DFT results

rhombohedral Hf2VS6 (R-3), +3% biaxial strain in the (0001) plane by HSE06+D3(BJ) (remark: doubtful: the run may have ended in a false, metastable or unconverged electronic or spin state) => maximum site-projected spin moment 1.587 μ_B
rhombohedral Na4SrAs2 (R-3m) by r2SCAN => V/N 25 Å³ per atom